Calculated properties

cubic AlRh (space group Pm-3m), random distribution of Cl on the Rh sublattice, mean over directions with stationary atoms, defect-to-lattice-site ratio 11.8:100, or 24% of the rhodium positions
functional: PBEsol + Kubo-Greenwood
remark: the lattice partly rebuilt itself on relaxing; a cell changed shape, which a film might not allow; not fully relaxed
residual resistivity ρ0: 269 uOhm cm
residual resistivity per unit defect concentration: 23 μΩ cm per % of sites